{"formula": "freestanding (001)-oriented HfO2 thin film 6 cation layers thick, cut from the ferroelectric orthorhombic Pca2_1 phase", "case": "Ce-doped in the outermost cation plane of the positive polar face, 1 Hf replaced per 1×2 cell of 52 Å², 2 OH⁻ per cell added to that face and 2 H⁺ to the negative face, polar axis c", "xc": "r²SCAN+rVV10", "remark": "not checked against measurements", "solution energy (taking up fluorite CeO2 and giving off monoclinic HfO2) [eV per Ce]": -0.384}